DFT results

formula, symmetry, method, result
half-doped LSMO (SrLaMn2O6), Fm-3m, DFT (r2SCAN), net magnetization 0.7 μ_B/atom
Rb3LaCl6, Fm-3m, DFT (r2SCAN), volumetric mass density 2.52 g/cm³; energy relative to competing phases 117 meV per atom; cohesion energy 3.78 eV atom⁻¹